Calculated properties

| Formula | Case | Theory | Remark | Stable defect charge at EF − EV = 0, with EV that of GaAs [e] | Equilibrium charge state with EF at the conduction band edge of GaAs [e] |
|---|---|---|---|---|---|
| V_As near the Al2O3/GaAs(001) interface (Ga-terminated GaAs) | interface 1 (Al2O3 on the upper cation-terminated (001) face of GaAs), 4.7 Å into GaAs, bonded to 4 Ga | HSE06 | one site in one model; shallow levels aren't counted; the defect moves or rebonds away from this site | 1 | -3 |